Calculated properties

Rb$_{2}$ZrClI$_{4}$Br (space group #107) / PET-MAD-S 1.6 (machine-learned potential) (remark: doubtful: the cell and its end members may not have kept one structure) / energy of mixing from Rb2ZrClBr5 and Rb2ZrClI5 in the I4mm structure: -5.497 meV/atom